DFT results

compound	symmetry	system	method	electronic density of states near the Fermi level (within about 0.2 eV) [states/eV per atom]
tetragonal ScZr₄In₅	P4/mmm	-	r2SCAN+D3(BJ)	0.680
(111) cubic VW surface	Fd3̄m	14.1 Å slab	GGA-PBEsol	0.905